- Ga2Hf5N3 (space group R-3m), (01-12) surface: r2SCAN WF 3.43 eV
- ThSi (space group I41/amd), (001) surface: r2SCAN+rVV10 WF 2.84 eV
- A15 Mo3Ge (space group Pm-3n), (110) surface: r2SCAN WF 4.56 eV
- HfGe (space group I41/amd), (110) surface: r2SCAN WF 4.15 eV
- (0001) AuBi<sub>2</sub>Te<sub>4</sub> surface (space group R-3m): r2SCAN+rVV10 WF 5.07 eV
- (10-11) AlB2-type Al<sub>2</sub>Th surface: r2SCAN WF 3.99 eV
- (010) Al<sub>2</sub>CoSr surface (space group Cmcm): r2SCAN WF 2.22 eV
- Nb<sub>2</sub>C (diniobium carbide) (space group P-3m1), (01-13) surface: r2SCAN+rVV10 WF 3.94 eV
- Ta<sub>2</sub>C (tantalum hemicarbide) (space group R-3m), (10-14) surface: r2SCAN WF 4.07 eV
- Ti<sub>3</sub>Al (trititanium aluminide) (space group I4/mmm), (100) surface: r2SCAN WF 3.86 eV
- (100) Rh<sub>2</sub>LaP<sub>2</sub> surface (space group P4/nmm): r2SCAN WF 3.85 eV
- (010) Au<sub>2</sub>PtZr surface (space group Pmmn): r2SCAN WF 4.77 eV
- Zr2Pt2N (space group P-3m1), (01-12) surface: r2SCAN WF 4.01 eV
- (001) Co<sub>2</sub>ScP<sub>2</sub> surface (space group I4/mmm): r2SCAN WF 3.23 eV
- (0001) Nb<sub>6</sub>Zr<sub>13</sub>C<sub>18</sub>O<sub>2</sub> surface (space group R-3m): r2SCAN WF 5.13 eV
- (223) PtY<sub>2</sub>Si<sub>6</sub> surface (space group Cmce): r2SCAN WF 4.07 eV